Crystal & Space group & Theory & Result \\
\hline
ZrTiRh2 & Cmcm & r2SCAN & wavelength of the reflectance dip 520 nm; reflectance R(λ$_{dip}$) 46 % \\
MgHf$_{4}$Ir$_{5}$ & P4/mmm & r2SCAN & Re(ε) at 633 nm -1.5; imaginary dielectric function ε$_{2}$(633 nm) 14 \\
YMg2In & P4/mmm & r2SCAN & interband imaginary permittivity ε″ at 0.5 eV 44; interband imaginary permittivity ε″ at 0.75 eV 26; interband imaginary permittivity ε″ at 1 eV 20; interband imaginary permittivity ε″ at 1.25 eV 17; interband imaginary permittivity ε″ at 1.5 eV 15; interband imaginary permittivity ε″ at 2 eV 15 \\
SrThAs$_{2}$ & R$\bar{3}$m & r2SCAN+rVV10 & volume 29 A^3/atom \\
Ag$_{2}$AuGeTe$_{4}$ & I$\bar{4}$2m & r2SCAN+rVV10 & silver electric field gradient (V$_{zz}$) -3.25 ×10²¹ V/m²; η$_{Q}$(Ag) 0.00; germanium electric field gradient (V$_{zz}$) -0.21 ×10²¹ V/m²; η$_{Q}$(Ge) 0.00; magnitude of C$_{Q}$(Ge) 1.01 MHz; highest Ge NQR frequency 0.168 MHz \\
SrLa$_{2}$Au$_{3}$ & P4/mmm & r2SCAN & spectral width of the indefinite-permittivity range 0.00 eV; mean interband ε″ (800–2500 nm) 28 \\
NaNO$_{2}$ & Imm2 & r2SCAN & mean atoms-in-molecules (AIM) basin volume for Na 8.6 Å³; mean atoms-in-molecules (AIM) basin volume for N 11.1 Å³; mean atoms-in-molecules (AIM) basin volume for O 16.1 Å³ \\
CoIrZnGa & F$\bar{4}$3m & r2SCAN & calculated band gap including spin-orbit coupling 0.00 eV \\
Cs$_{2}$VIBr$_{5}$ & I4mm & r2SCAN+U+rVV10 shifted to the HSE06 gap & calculated E$_{onset}$ − E$_{g}$ 0.26 eV; lowest photon energy with direct absorption coefficient α$_{dir}$ ≥ 10 μm⁻¹ 1.76 eV; coefficient of direct absorption for 589 nm light 6.8 per μm; ideal solar cell efficiency for a 0.5 μm thick absorber with direct absorption only 25.5 % \\
SrTh(CN$_{2}$)$_{3}$ & R3 & r2SCAN shifted to the HSE06 gap & RI (long-wavelength limit) 1.83; high-frequency dielectric constant 3.36; optical constant n at 589 nm 1.88; Δn(λ → ∞) 0.478; optical anisotropy Δn (589 nm) 0.529; Abbe number V$_{d}$ 24 \\
C$_{14}$H$_{18}$N$_{2}$Ni$_{2}$O$_{14}$ & P$\bar{1}$ & r2SCAN+U+rVV10 & volume 9 A^3/atom \\
CsLiNpBr6 & P-31c & r2SCAN+rVV10 & m*$_{DOS}$ (electrons) 17 m_0; effective DOS N$_{c}$ (T = 300 K) 1.7e+21 cm⁻³; energy of the next same-spin conduction band above the lowest conduction band 0.00 eV; effective mass of a hole (m*$_{h}$) 46 m_0; DOS effective mass m*$_{DOS}$ (holes) 19 m_0; hole effective density of states (Nv) at 300 K 2.2e+21 cm⁻³ \\